First-principles data

Task: estimate the LAK on r²SCAN geometries result for an O atom (bonded to 1 In and 2 Ga; 2.90 Å from the defect) at an O vacancy holding two H (charge +2; as one H on metal and a hydroxyl; the missing O was bonded to 2 In and 1 Ga; nearest metals Ga at 1.8 Å, In at 2.1 Å, In at 3.0 Å, Ga at 3.7 Å and Ga at 3.7 Å) in InGaZnO4 (amorphous) (remark: such values missed their lab check; a learned potential made the glass).
Answer: C_Q (e²qQ/h) of ¹⁷O 4.18 MHz

Q: What does r²SCAN+rVV10 give for one Au atom on free-standing monolayer h-BN with a four-atom hole (one N and its three neighbours) whose 6 rim atoms are replaced by O (remark: not checked against measurements)?
A: The penetration barrier through the sheet from the landing site is 1.08 eV.

Task: estimate the ωB97M-V/C-PCM//B3LYP-D4 result for OH⁻-mediated Ge–Si bond scission in the SiGe model cluster Ge(SiH3)2(OH)-SiH3 in water (3 further explicit waters, etchant at 1 mol/L, direct path with no adduct) (remark: this method missed its lab check; ωB97M-V's barriers for Ge and SiGe are far above those from measured etch rates).
Answer: free energy of activation ΔG_act (25 °C, max. rise from reactants or any prior minimum) 84.3 kJ/mol and log10 of the per-bond transition state theory rate in s⁻¹ at 25 °C in 1 M etchant -2.0

Q: What does r2SCAN give for Ge in Fd-3m (under a constant hydrostatic tension of 2 GPa, in tension along [100], other stresses relaxed, stress and strain counted from the hydrostatic state)?
A: The true stress σ at a tensile strain of 30% is 16.1 GPa and the true stress σ at a tensile strain of 32.5% is 15.6 GPa.

Q: What does r²SCAN on r²SCAN+rVV10 geometries give for an S atom (bonded to H and C, and to 2 Mo of the surface) of intact adsorbed EtSH on Mo(110) slab with a p(2×1) array of O adatoms in threefold-coordinated hollows (½ monolayer) (coverage 0.89 per nm²) (remark: at best metastable, as a reacted form is lower)?
A: The ground-state QTAIM charge of S is -0.14 e, the net Bader charge of the core-ionized sulfur atom, core-hole charge included is -0.28 e and the adsorbate Bader electron gain in the core-hole state (overstates charge transfer) is 0.74.

Task: estimate the harmonic transition-state theory on RPBE//rev-vdW-DF2 result for the surface reaction Ni(CH2CHCH2)(CH2CCH2)(a) → Ni(CH2CHCH2)(a) + CH2CCH2(a) over Ni-terminated Ni2Si(100) (δ phase, axes b < a < c).
Answer: log10 of the forward rate constant in s⁻¹ at 200 °C 7.5, log10 of the forward rate constant in s⁻¹ at 300 °C 8.4, log10 of the forward rate constant in s⁻¹ at 400 °C 9.0 and log10 of the reverse rate coefficient in s⁻¹ per surface site at 300 °C, for unit coverages of the reacting species 8.1

Q: What does HSE06 (partly with r²SCAN force constants) + T-matrix and Boltzmann transport give for a Sc atom occupying a Ga lattice site (ScGa) in wurtzite GaN in P63mc (neutral, 1e20 defects/cm³) (remark: the same calculation in r2SCAN missed its lab check; from a small supercell, whose images affect the defect strongly)?
A: The mean phonon-defect scattering rate at 1 THz (force-constant perturbation only) is 0.060 ns⁻¹, the mean phonon-defect scattering rate at 1.5 THz (force-constant perturbation only) is 0.31 ns⁻¹, the mean phonon-defect scattering rate at 2 THz (force-constant perturbation only) is 0.99 ns⁻¹, the mean phonon-defect scattering rate at 3 THz (force-constant perturbation only) is 6.4 ns⁻¹, the mean phonon-defect scattering rate at 4 THz (force-constant perturbation only) is 35 ns⁻¹ and the mean phonon-defect scattering rate at 6 THz (force-constant perturbation only) is 9.3 ns⁻¹.

Q: What does r2SCAN give for an O atom (bonded to 3 In and 1 Ga; to 2 In, 1 Ga and 1 Zn without the defect; 3.68 Å from the defect) at an O vacancy (charge +2; the missing O was bonded to 2 In and 1 Ga; nearest metals In at 2.0 Å, In at 2.2 Å, Ga at 2.3 Å, In at 3.6 Å and Zn at 3.8 Å) in amorphous InGaZnO_x (In/Ga/Zn molar ratio 10/1/1) (remark: not checked against measurements; a learned potential made the glass; includes a lasting rearrangement of the glass; without the cell's charged background, about 0.2 eV higher per unit of positive charge; with the core hole its sign may differ)?
A: The O 1s BE shift (initial state only) vs. mean O BE of the defect-free film is 0.00 eV and the change in the atom's initial-state O 1s binding energy on introducing the defect is 0.06 eV.